formula & symmetry & system & functional & remark & calculated bandgap energy [eV] & experiment \\
\hline
BAl$_2$N$_3$ & #36 & - & HISS & - & 6.84 & - \\
Li3OI & Pm-3m & - & DFT-LDA & - & 4.10 & - \\
Mg3La2Cu & Pmm2 & - & HSE03 & - & 0.00 & - \\
NbIrCuAl & #216 & - & Hartree-Fock & - & 5.63 & - \\
GeNb$_3$C$_3$Sn & #25 & biaxial ε$_∥$ = +1%, (001) plane & rVV10 & - & 0.00 & - \\
NbMoS$_3$Se & #156 & -1.5% uniaxial strain parallel to [11-20] & HSE06+D3(BJ) & - & 0.00 & - \\
HfSeTe & #156 & uniaxial [11-20] strain of +3.6%, laterally clamped & optB88-vdW & - & 0.00 & - \\
K$_3$ScV$_2$O$_8$ & #164 & - & HSE & - & 4.82 & - \\
Hf$_2$SnSSe$_5$ & #156 & - & HSE06+D3(BJ) & - & 1.00 & - \\
CaSn$_2$Se$_3$ & #71 & +0.75% shear deformation between [001] and [010] & DD-RSH-CAM & - & 0.65 & - \\
PdPbF6 & R-3 & - & HSE12s+SOC & doubtful: it relaxed to a cell whose proportions differ from the given one's by over 8% & 3.53 & - \\
Al$_2$Ga$_2$N$_3$As & #156 & - & HISS+SOC & - & 0.00 & - \\
Rb2LiSbCl6 & Fm-3m & on the lattice of Rb2LiAlCl6 & mTASK & - & 4.06 & - \\
V$_2$Pd$_5$Rh & #139 & - & r²SCAN & doubtful & 0.00 & - \\
diplatinum silicide & #139 & -2% uniaxial strain parallel to [001] & GGA-PBEsol & - & 0.00 & - \\
HfSnO$_4$ & #15 & +1.5% biaxial (100) strain at constant perpendicular cell length & HLE17 & - & 3.44 & - \\
Mo & Im-3m & - & GGA-PBEsol & - & 0.00 & band gap 0 eV (a metal, no gap) \\
Ta$_2$V$_4$CN$_2$ & #5 & - & HSE & - & 0.00 & - \\
SrMg6Y & P4/mmm & on the lattice of CaMg6Y & HSE & - & 0.00 & - \\
MgZn$_2$Se$_3$ & #36 & - & r2SCAN-L & - & 2.17 & - \\
In$_3$CuCl$_4$ & #121 & - & SOGGA11-X & - & 4.03 & - \\
InAl$_2$N$_3$ & #164 & +3% uniaxial strain parallel to [1-100] & r²SCAN & - & 3.01 & - \\
Si$_2$SnGe & #9 & - & r²SCAN & - & 0.64 & - \\
Ti$_3$TaRu$_4$ & #123 & - & HISS & - & 0.00 & - \\